Computed values

r²SCAN+rVV10 gives the Sb$_\text{Se}$ defect (site 1 of 5) in monoclinic Ge$_8$SSe$_7$ [Cm, no. 8] (1 in 14) a lattice parameter a of 8.983 Å, a cell parameter along the b axis of 7.589 Å, a cell length c of 10.95 Å, an average distance from the impurity site to the 3 nearest atoms of 2.701 Å and a change in cell volume per atom of 0.089 %.

TASK gives tetragonal MnReIr$_8$ [P4/m, no. 83] a magnetization M of 0.37 μB per atom.

HSE06 hybrid DFT gives orthorhombic Li$_8$O$_2$Br$_3$Cl [Amm2, no. 38] a mixing enthalpy with respect to I4/mmm Li$_4$OBr$_2$ and I4/mmm Li$_4$OCl$_2$ of 3.221 meV/atom.

vdW-DF2 predicts that monoclinic MnAg$_4$Au$_4$Cu$_2$ [Cm, no. 8] (remark: doubtful: it includes the strain energy of another functional's geometry) has a mixing enthalpy with respect to C2/m MnAu$_8$Cu$_2$ and C2/m MnAg$_8$Cu$_2$ of -35.13 meV/atom.

r2SCAN meta-GGA predicts that the (110) surface of FeNiZn2 [P4/mmm] (5.5 Å film) has a magnetization M of 0.64 μB per atom.

r2SCAN meta-GGA gives the (001) surface of Mg8Ga [I4/mmm] (8.8 Å film) a nearest-neighbor distance averaged over all atoms of 2.974 Å, a distance between the top and bottom atomic planes of the slab of 6.635 Å and a minimum interatomic distance of 2.901 Å.

r2SCAN meta-GGA gives rhombohedral CrSb$_3$S$_8$ [R$\bar{3}$m, no. 166] (remark: doubtful: it includes the strain energy of another functional's geometry) a formation energy from the elements of -0.39 eV atom⁻¹.

HSE06+D3(BJ) gives the Cd$_\text{Ta}$ defect in 2H-TaS$_2$ (1 in 8) (remark: doubtful: the cells may differ in a second way, such as a distortion that only some of them made, so their differences needn't come from the stated change) a density of states N(E) averaged over approximately E$_F$ ± 0.4 eV of 0.419 states/eV per atom.

r2SCAN meta-GGA gives monoclinic Fe$_2$Pd$_8$Sb(100) [C2/m, no. 12] (13.3 Å film) an electron work function of 4.38 eV.

r2SCAN meta-GGA predicts that the neutral Ag$_\text{Pd}$ defect (site 3 of 7) in orthorhombic RhPd$_{14}$Ag [Amm2, no. 38] (48-atom cell, from the pure elements) (remark: doubtful) has a formation energy of 0.02 eV.

SG4 predicts that tetragonal Ta$_3$NbMo$_2$ [P4/mmm, no. 123] has a density of states N(E) averaged over approximately E$_F$ ± 0.4 eV of 0.995 states/eV per atom.

DFT (PBEsol) predicts that the neutral V$_\text{Zn}$ defect in antiperovskite Fe$_3$ZnC (35-atom cell, from the pure elements) has a formation energy of 2.62 eV.